DFT results

Crystal; Space group; Case; Theory; Remark; Result; measured
Ir2MnTe6; -; (010) slab, thickness ≈ 8 Å, indices referred to the ordered cell, Ru substituted for the outermost Ir; HSE06 hybrid DFT; doubtful; E_vac − EF 4.8 eV; -
BeGeN2(110) surface; I-42d, No. 122; 8.9 Å thick layer; HSE06 hybrid DFT; -; CBM depth below vacuum 3.3 eV; -
GaPSSe3; P1, No. 1; Te substitutional on S, 1 out of 6; DFT (PBEsol); -; substitution energy 0.8 eV; -
YWN3; P21/m; Ca substituting for Y, 1 in 8; HSE06 hybrid DFT; -; calculated energy of the lowest unoccupied state relative to the highest occupied state 0.000 eV; -
CaCuO2; P4/mmm; F substituting for O, 1 in 16; DFT (PBEsol); -; substitution energy -1.2 eV; -
Ti6FeGe2; P-62m, No. 189; neutral Fe-on-Ge antisite, 27-atom simulation cell, with respect to the elemental phases; MACE-MPA-0 (machine-learned potential); doubtful: it relaxed to a cell whose proportions differ from the given one's by over 8%; defect formation enthalpy ΔHf 2.1 eV; -
TiNbCu; P4/nmm, No. 129; -; r2SCAN meta-GGA; -; average DOS within approximately ±0.4 eV of the Fermi level 0.842 states/eV per atom; -
Ge11Si; P1, No. 1; -; DSH; -; "calculated width of the largest electronic gap close to EF 0.779 eV; calculated energy of the lowest unoccupied state relative to the highest occupied state 0.779 eV"; -
LiTbSe2(10-10) surface; R-3m, No. 166; 4.7 Å thick layer; DFT (PBEsol); -; largest atomic spin magnetic moment 5.913 Bohr magnetons; -
BaSr2Au6; P6/mmm, No. 191; -; DFT (PBEsol); -; bulk elastic modulus 58 GPa; -
WAl4; P1, No. 1; -; WC; -; average DOS within approximately ±0.4 eV of the Fermi level 0.333 states/eV per atom; -
Li2ZnSiS4(100) surface; I-4, No. 82; 8.3 Å thick layer; HISS; -; calculated energy gap 4.5 eV; bulk Li2ZnSiS4 (orthorhombic): band gap 3.9 eV
Nb5W3; P4/mmm, No. 123; neutral W-on-Nb antisite (site 2 of 3), supercell size: 32 atoms, chemical potential limit: Nb-rich; PET-OMat-S (machine-learned potential); -; defect formation enthalpy ΔHf -0.1 eV; -
Ca2Zn3Al; P63/mmc; -; HSE06 hybrid DFT; -; heat of formation -0.3 eV per atom; -
CdHg3Zn2S6; P3m1, No. 156; neutral S-on-Hg antisite (site 3 of 3), 36-atom simulation cell, with respect to the elemental phases; r2SCAN+SOC; doubtful: it includes the strain energy of another functional's geometry; defect formation enthalpy ΔHf 2.4 eV; -
Ca3SbBr3; Pm-3m, No. 221; Sn substitutional on Sb, 1 out of 4; DFT-LDA; doubtful: the moment doesn't fit the electron count, so bands are partly filled on this k-mesh; "M_tot per cell 0.778 Bohr magnetons; largest atomic spin magnetic moment 0.130 Bohr magnetons"; -